Calculated properties

r2SCAN on HSE06 geometries predicts that interstitial Fe in monoclinic HfO2 (space group P21/c) (charge +2, spin 2, about Ci symmetry, nucleus: O with 1 Fe at 1.94 Å and 3 Hf at 2.16 to 2.21 Å, 1.94 Å from the atom with the most spin, mean of 2 alike) (remark: in a test radical the isotropic part was over 25% off the all-electron value) has an isotropic ¹⁷O hyperfine coupling a of -13.1 MHz and an axial ¹⁷O hyperfine coupling b (A∥ = a + 2b) of -1.68 MHz.

DFT-HSE06 predicts that P_O in alpha-Al2O3 (charge 0, spin 1/2, about C2 symmetry, nucleus: O with 4 Al at 1.87 to 1.98 Å, 2.76 Å from the atom with the most spin, mean of 2 alike) has an isotropic ¹⁷O hyperfine coupling a of -45.0 MHz, an axial ¹⁷O hyperfine coupling b (A∥ = a + 2b) of -9.00 MHz, a quadrupole coupling eQVzz/h of ¹⁷O of 2.08 MHz, a field-gradient asymmetry η of 0.52, a net spin on the atom (in its Voronoi cell) of 0.065 electrons and a net s spin on the atom (in its PAW sphere) of 0.005 electrons.

DD-PBE0 on HSE06 geometries predicts that C on Si's site next to Ga on Si's site in α-quartz SiO2 (space group P3221) (charge 0, spin 1/2, about C1 symmetry, nucleus: O with 2 Si at 1.60 to 1.62 Å, 2.58 Å from the atom with the most spin) has an isotropic ¹⁷O hyperfine coupling a of -4.45 MHz, an axial ¹⁷O hyperfine coupling b (A∥ = a + 2b) of -6.93 MHz, a quadrupole coupling eQVzz/h of ¹⁷O of -5.48 MHz and a net spin on the atom (in its Voronoi cell) of 0.033 electrons.

DD-PBE0 on HSE06 geometries gives Mn_Ga in InGaZnO4 (space group P2/m) (Ga and Zn ordered in rows, charge 0, spin 2, about Cs symmetry, nucleus: O with 2 Zn at 1.96 Å, 1 Mn at 1.97 Å and 1 Ga at 2.08 Å, 1.97 Å from the atom with the most spin) an isotropic ¹⁷O hyperfine coupling a of -8.28 MHz, an axial ¹⁷O hyperfine coupling b (A∥ = a + 2b) of 0.99 MHz, a quadrupole coupling eQVzz/h of ¹⁷O of 1.24 MHz and a net spin on the atom (in its Voronoi cell) of 0.069 electrons.